Simulation summary

amorphous InGaZnO_x (In/Ga/Zn molar ratio 3/1/1), O atom (neighbours Zn at 1.91 Å (which has 4 O), In at 2.10 Å (6 O), In at 2.14 Å (5 O); 2.8 Å from the defect) at interstitial H (charge -1; as H on metal; nearest metals Zn at 1.7 Å, In at 1.9 Å, Zn at 2.3 Å, In at 2.7 Å and In at 3.3 Å) by DFT-r2SCAN (remark: not checked against measurements; a learned potential made the glass; usually not the lowest form at this charge; includes a lasting rearrangement of the glass; without the cell's charged background, about 0.2 eV higher per unit of positive charge; with the core hole its sign may differ) => initial-state ΔBE(O 1s) vs. the O mean in the defect-free film -0.70 eV, initial-state oxygen 1s core-electron binding energy minus that of the same atom without the defect -0.26 eV
gas-phase reaction Zr(allyl)(NMe2)3 → Zr(NMe2)3 + allyl by ωB97M(2)//PBE0-D3(BJ) (remark: not checked against measurements) => bond dissociation enthalpy (BDE) at 298 K 276.2 kJ/mol
reaction Cu(hfac)(cod)* + O* → Cu(CF3C(O)CC(CF3)O)(cod)* + OH* on Cu(111), cod: 1,5-cyclooctadiene, hfac: hexafluoroacetylacetonate by harmonic transition-state theory on rev-vdW-DF2 (remark: this method missed its lab check on barriers; the barrier may be too low, as DFT didn't follow the whole path) => log10 of the forward rate constant in site⁻¹ s⁻¹ at 200 °C and unit coverages 9.4, log10 of the forward rate constant in site⁻¹ s⁻¹ at 300 °C and unit coverages 10.0, log10 of the forward rate constant in site⁻¹ s⁻¹ at 400 °C and unit coverages 10.4, base-10 logarithm of the per-site reverse rate constant in s⁻¹ at 300 °C and unit coverages 7.3
sapphire (aluminium oxide), Ni_Al, in its lowest form at each charge by DFT-HSE06 (remark: not checked against measurements) => lowest principal value of the defect elastic dipole, q = +1, Fermi energy at the valence-band maximum (expansion positive) -3.3 eV, middle of the three eigenvalues of the elastic dipole P, charge state q = +1, Fermi level pinned at the VBM, P > 0 for expansion -3.3 eV, elastic dipole tensor, max. principal value (q = +1, E_F at VBM, > 0 for expansion) 4.7 eV
Ti adatom defect in free-standing monolayer WS2 (2H phase) by DFT-HSE06 (remark: the same atoms are lower as another defect; such values missed their lab check) => trap level E_t − E_v (0/1+) 1.71 eV, trap depth E_c − E_t (0/1+) 0.66 eV, CTL (+1/0) w.r.t. vacuum -4.41 eV, trap level E_t − E_v (1-/0) 2.69 eV, trap depth E_c − E_t (1-/0) -0.33 eV, CTL (0/-1) w.r.t. vacuum -3.43 eV
the reaction BH3* → BH2* + H* on Ir(111) by harmonic transition-state theory on rev-vdW-DF2 (remark: this method missed its lab check on barriers; the saddle is mainly another motion than the bond's breaking; further bonds break past the saddle) => log10(k_1/s⁻¹), forward step, T = 200 °C 12.9, log10(k_1/s⁻¹), forward step, T = 300 °C 13.0, log10(k_1/s⁻¹), forward step, T = 400 °C 13.0, base-10 logarithm of the per-site reverse rate constant in s⁻¹ at 300 °C and unit coverages 12.4, common logarithm of the reaction probability per molecule striking the surface from the gas at 300 °C 0.0
gaseous MoI3, name: molybdenum triiodide by ωB97M-V//ωB97X-D3(BJ) (remark: not checked against measurements; probably a little low, as the bonds to iodine come out too short) => vertical EA 2.56 eV, anion VDE 3.43 eV
adsorbed O3 on fluorinated bixbyite-phase In2O3(111) with a bridging F density of 3.4 nm⁻², coverage 0.56 per nm², intact by r2SCAN+rVV10 (remark: not checked against measurements) => adsorption energy, negative when adsorption is favourable -0.82 eV
free pair of neutral sulfur and iridium atoms, lowest electronic state found, relative to the separate atoms by scalar-relativistic Hartree-Fock (remark: not checked against measurements; lacks spin-orbit coupling, which matters here) => pair potential V(r) at r = 1 Å 128.3 eV, pair potential V(r) at r = 1.1 Å 79.27 eV, pair potential V(r) at r = 1.2 Å 49.22 eV, pair potential V(r) at r = 1.3 Å 30.18 eV, pair potential V(r) at r = 1.4 Å 18.00 eV, pair potential V(r) at r = 1.5 Å 10.31 eV
InGaZnO4 (R3m) with Ti on 6.25% of the Ga sites (7.7×10²⁰ cm⁻³), crystal with Ga and Zn in separate layers, periodic array of neutral dopants, at the undoped r2SCAN lattice, no spin-orbit coupling by DFT-r2SCAN (remark: not checked against measurements) => height of the Fermi level above the conduction band bottom in the undoped crystal with the same free-electron density and a uniform neutralising background 1.003 eV
SrTiO3 perovskite with 1 Ca on Ti sites and 1 oxygen vacancy per 8 f.u., lowest arrangement found, stress-free, space group P1, pseudocubic axes a ≤ b ≤ c by DFT (LDA) (remark: not checked against measurements; omits the quantum motion that keeps real SrTiO3 non-polar; includes local shifts around the defects) => mean Ti polar displacement along the a axis 0.028 Å, mean Ti polar displacement along the b axis 0.047 Å, average polar displacement of Ti along c 0.040 Å
wz-AlN:Mg,Zr with 16.7% Mg and 16.7% Zr as percentages of all cation sites, (0001) film at -3% biaxial strain, one quasi-random Al32Mg8Zr8N48 cell, single domain by DFT-PBEsol (remark: not checked against measurements) => elastic stiffness C11 308 GPa, elastic stiffness C12 155 GPa, elastic stiffness C13 120 GPa, elastic stiffness C33 284 GPa, elastic stiffness C44 70 GPa
gaseous AlHCl2 by PBE0-D3(BJ) => permanent dipole moment 1.05 D, highest occupied molecular orbital eigenvalue, ε_HOMO -9.34 eV, calculated HOMO-LUMO energy gap 7.85 eV, ZPE 25.9 kJ/mol, standard entropy S° at 298 K 289 J/(mol K), harmonic vibrational frequency of the most intense IR band 655 cm⁻¹
gaseous Ru(CO)3 by PW6B95-D3(BJ)//ωB97X-D3(BJ) => ΔE(singlet → triplet) 34.9 kJ/mol
amorphous HfO2 bearing 6.7 OH groups per square nanometer, surface O atom (bonded to 3 Hf, and to In of the adsorbate; 2.5 Å below the adsorbate-free surface's top heavy atom) beside intact adsorbed InMe3, coverage 0.84 per nm² by PBEsol ΔSCF on r2SCAN+rVV10 geometries (remark: its lab check passed, but had no case like this; one small patch, and a learned potential made the glass) => O 1s XPS binding energy referred to the vacuum level of the surface before adsorption and calibrated to a single measured peak 534.51 eV, E_B(O 1s) − E_B(substrate O 1s) 0.00 eV
near-interface O vacancy in the nitrided SiO2/4H-SiC system on the polar (0001) and (000-1) faces, 0.6 Å into the amorphous SiO2 from interface 2, the C face, (000-1), of 4H-SiC against nitrided SiO2, at a site bonded to 1 C + 1 Si by HISS (remark: one site in one model; shallow levels aren't counted) => charge state of lowest formation energy for E_F from E_v to E_c of 4H-SiC 0.00 e